Crystal & Space group & Theory & Result \\
\hline
NaC12 & P6/mmm & LDA & DOS near EF (about ±0.4 eV) 0.132 states/eV per atom \\
cubic CrCsLiO4 & F-43m & PBE & E_form -2.1 eV atom⁻¹ \\